DFT results

1. V₂Ti₂Si₄As₃P [I4mm]: r2SCAN+SOC average volume per atom 14.7 Å³ per atom
2. C18H10Cl2As2O4 [P21/c]: HSE06+D3(BJ) calculated band gap 0.00 eV
3. Pb2Ti2O5 [P4/mmm]: LAK enthalpy of formation -2.36 eV atom⁻¹
4. PdSr₃La [I4mm]: GGA-PBEsol enthalpy of formation -0.16 eV atom⁻¹
5. FeTa₂Si₂ [P4/mbm], pressurized to 2 GPa: mBEEF average volume per atom 13.6 Å³ per atom
6. Zn₂AgPt₃ [P4/mmm]: GGA-PBEsol bulk modulus 198 GPa
7. Fe₂LiB₂ [I4/mmm], lattice fixed to that of MgFe₂B₂: HSE density of states within about 0.4 eV of the Fermi energy 0.300 states/eV per atom, highest spin moment of any atom 2.508 μ_B
8. Al₅Mn₂Sc [I4/mmm]: GGA-PBEsol magnetization M 0.00 μB per atom